compound & case & functional & remark & change in the electron barrier on polarization switching (pointing away from the electrode minus toward it) [eV] \\
\hline
P4mm PbTiO$_{3}$(001) slab between two IrO$_{2}$-terminated SrIrO$_{3}$(001) electrodes held at the same potential & 17 cation planes thick, ending in PbO, cubic perovskite SrIrO3 strained to fit the film, abrupt single-domain model & spin-polarized r2SCAN+rVV10 on geometries relaxed without spin & the same calculation in r2SCAN+rVV10 missed its lab check; a band edge is near the Fermi level in r2SCAN+rVV10, so carriers may spill into the film; includes any change in the interface's bonding & 1.18 \\
a shorted capacitor of polar (Pca21) Hf0.5Zr0.5O2 (111) between Ru(0001) electrodes & 6 cation planes thick, ordered alloy, hcp Ru strained to fit the film, abrupt single-domain model, polarization counted from cubic fluorite, with 1/4 O removed for each outermost cation at its top interface, at the top electrode & LDA on r2SCAN+rVV10 geometries & the same calculation in r2SCAN+rVV10 missed its lab check; includes any change in the interface's bonding & -0.18 \\